r2SCAN gives a (1 0 -1) slab of monoclinic Mg5Zn2O7 (C2/m, no. 12) a surface energy γ of 1.27 J/m². r2SCAN+rVV10 gives a (1 0 -1) slab of monoclinic AgBi2O2(PO4) (P21, no. 4) a surface energy γ of 0.61 J/m².